monoclinic (P21/c) HfO2 with Pr on 6.25% of the cation sites and compensating vacancies on 1.56% of the O sites, stress-free, one quasi-random Hf30Pr2O63 cell
functional: r²SCAN+rVV10
ECN of Pr: 6.2
average length of bonds to Pr: 2.328 angstrom
ECN of Hf: 6.6
average length of bonds to Hf: 2.126 angstrom
ECN of O: 3.4
average length of bonds to O: 2.133 angstrom

HfO2:Pr (12.5 cat%) in the monoclinic P21/c phase with compensating V_O on 3.12% of sites, stress-free, one quasi-random Hf28Pr4O62 cell
functional: r²SCAN+rVV10
ECN of Pr: 6.6
average length of bonds to Pr: 2.365 angstrom
ECN of Hf: 6.5
average length of bonds to Hf: 2.123 angstrom
ECN of O: 3.3
average length of bonds to O: 2.137 angstrom